When one N2 molecule on free-standing graphene with a 16-atom hole (four rings, fused as in pyrene) whose 10 rim atoms are replaced by O is calculated with HSE06-D3(BJ) on r²SCAN+rVV10 geometries (remark: r2SCAN+rVV10 missed its lab check on the few such cases measured), the adsorption energy (in its physisorption well, negative if bound) is -0.112 eV.